Computed values

r2SCAN predicts that neutral antisite Cu on the Pd sublattice (CuPd) (next to 11 Cu and 1 Pd) in Cu13 Pd3 (Amm2) (32-atom host supercell) has an average DOS within approximately ±0.4 eV of the Fermi level of 0.287 states/eV per atom. HSEsol gives Al9 Nb1 Ti2 (Immm) an average DOS within approximately ±0.4 eV of the Fermi level of 0.283 states/eV per atom. PBEsol gives Ti substituting for Zr (next to 6 Al, 7 Au and 1 Ni) in Zr2NiAu3Al2 (P3m1) (12.5% Ti) an average DOS within approximately ±0.4 eV of the Fermi level of 0.498 states/eV per atom. PBEsol predicts that Si replacing C (SiC) in C1 Ga1 Nb1 Ti1 (P-6m2) (dopant: Si, 25%) has an average DOS within approximately ±0.4 eV of the Fermi level of 0.466 states/eV per atom. r2SCAN predicts that Cu replacing Ni (CuNi) (6-fold site) in B2 Ca1 Ni7 Sr2 (C2/m) (substituted fraction x = 1/21) has an average DOS within approximately ±0.4 eV of the Fermi level of 0.347 states/eV per atom. r²SCAN+D3(BJ) predicts that Ag3 Pt1 (Pm-3m) (remark: doubtful) has an average DOS within approximately ±0.4 eV of the Fermi level of 0.255 states/eV per atom. mBEEF predicts that HfFeGe (P4/nmm) (remark: doubtful: the average over energy may be far from the value at the Fermi level itself, and can even change the other way) has an average DOS within approximately ±0.4 eV of the Fermi level of 0.573 states/eV per atom. PBEsol gives Mn substituting for Mg (7-fold site) in Mg4PdZn2 (R-3m) (1 in 16) an average DOS within approximately ±0.4 eV of the Fermi level of 0.366 states/eV per atom, a spin polarization P close to the Fermi level of -11.82 %, a net μ_spin per cell of 3.846 Bohr magnetons and a highest spin moment of any atom of 3.709 Bohr magnetons. v2-sregTM gives Br2 I1 Ti1 (Cmcm) an average DOS within approximately ±0.4 eV of the Fermi level of 1.000 states/eV per atom and a highest spin moment of any atom of 0.112 Bohr magnetons. LAK predicts that As1 Ba1 P1 Sb1 (C2) has an average DOS within approximately ±0.4 eV of the Fermi level of 0.048 states/eV per atom. HSE06 gives a neutral Pt monovacancy (VPt) in Pt1 Rh3 (Pm-3m) (32-atom host supercell) an average DOS within approximately ±0.4 eV of the Fermi level of 1.024 states/eV per atom. TPSS gives Ta replacing As (TaAs) in As1 Cu3 S4 (P-43m) (substituted fraction x = 1/4) (remark: doubtful: the average over energy may be far from the value at the Fermi level itself, and can even change the other way) an average DOS within approximately ±0.4 eV of the Fermi level of 0.366 states/eV per atom. N12 gives Mo replacing Ti (MoTi) in Ga2 Ti1 Zr2 (C2/m) (substituted fraction x = 1/7) an average DOS within approximately ±0.4 eV of the Fermi level of 0.968 states/eV per atom. vdW-DF3-opt2 predicts that Ti4InBiN2 (P-6m2) has an average DOS within approximately ±0.4 eV of the Fermi level of 0.637 states/eV per atom. HSE06 gives In3 Se1 (R-3m) an average DOS within approximately ±0.4 eV of the Fermi level of 0.336 states/eV per atom. PBEsol predicts that B2 Fe1 W2 (P4/mbm) has an average DOS within approximately ±0.4 eV of the Fermi level of 0.519 states/eV per atom, a spin polarization P close to the Fermi level of -35.47 % and a highest spin moment of any atom of 1.530 Bohr magnetons.